With DD-RSH-CAM, we obtain for an Ag-for-Al substitution (Ag_{Al}) in Al1 As8 Ga7 [#216] (an ordered alloy) (remark: this charge state isn't settled) a shortest Ag–As separation, defect charge -2 of 2.50 Å and a magnitude of the Ag displacement from its lattice site for defect charge -2 of 0.02 Å.